Computed values

glassy InGaZnO₄, O atom (bonded to 1 In and 2 Ga at 1.83 to 2.17 Å), defect-free, quenched sample 7; r²SCAN with semicore states (remark: such values missed their lab check; a learned potential made the glass); electric quadrupole coupling constant C_Q of the O-17 nucleus 4.77 MHz